Calculated properties

Formula  Symmetry  Case  Functional  Remark  Result  experimental value
BiAsS₃  No. 62  -  GGA-PBEsol  -  average electron effective mass 0.23 m0  -
Au  No. 166  (0001)-oriented surface, 14.3 Å thick film  r2SCAN+SOC  -  surface energy γ 0.89 J/m²  Au (fcc, Fm-3m): mean surface energy = 1.4 J/m² (solid surface tension)
Zr-Ga-Al compound Zr₆Ga₂Al  No. 189  (101̄0)-oriented surface, 13.0 Å thick film  r²SCAN  -  mean distance to the closest neighbouring atom 2.814 angstrom; z_max − z_min of the slab's atomic positions 11.21 angstrom; shortest interatomic distance 2.772 angstrom  -
Ga₄PAs₃  No. 115  neutral missing phosphorus atom, cell size N_atoms = 32  r2SCAN+D4  doubtful  M_tot per cell 0.333 μB; maximum spin magnetic moment on a single atom 0.041 μB  -
barium indium gallium oxide BaInGaO₄  No. 74  -  MS-B86bl  doubtful: the cell and its end members may not have kept one structure  mixing energy relative to BaIn₂O₄ and BaGa₂O₄ in the Fd3̄m structure 2.775 meV atom⁻¹  -
aluminum bismuth sulfide AlBiS₂  No. 166  (112̄0)-oriented surface, 5.2 Å thick film  HSE06  -  ionization energy 5.08 eV  -
Sb3Se2  R-3m  Te substituting for Se, 1 in 14  HISS  -  near-Fermi-level density of states (DOS, window half-width ≈ 0.4 eV) 0.416 states/eV per atom  -
Hf-Ti-Nb-Sn compound HfTiNbSn  -  (110) slab, thickness ≈ 12 Å, Al substituted for the outermost Sn  r²SCAN  -  workfunction 4.39 eV  -
orthorhombic CsMnO4  Pnma  (001) surface, 11.9 Å film  SG4  -  calculated E_g 2.30 eV  -
tin tungsten molybdenum sulfide Sn₂WMoS₈  No. 156  neutral missing tin atom (site 1 of 2), relative to the pure elements, supercell of 36 atoms  r2SCAN+D3(BJ)-ATM  -  formation energy 3.87 eV  -
Zn2SiF8  C2/m  -  LDA  -  calculated largest eigenvalue gap in the neighborhood of the Fermi level 4.415 eV; calculated E_gap (HOMO-LUMO) 4.415 eV  -
K2HgCl4  C2/m  -  GGA-PBEsol  -  calculated minimum direct energy gap 2.813 eV  -